[ωB97M-V//ωB97X-D3(BJ)] SeOCl₂⁺ → SeOCl⁺ + Cl (gas phase) (remark: not checked against measurements): E_diss at 0 K = 0.98 eV